Simulation summary

We ran r2SCAN on PaSc2Co2 in Immm and found that its real permittivity ε′ at 633 nm is 7.8 and its imaginary part of the dielectric function at 633 nm is 29.
We ran r2SCAN on Fe4Pd4Pt in I4/mmm and found that its real permittivity ε′ at 633 nm is -5.6 and its imaginary part of the dielectric function at 633 nm is 28.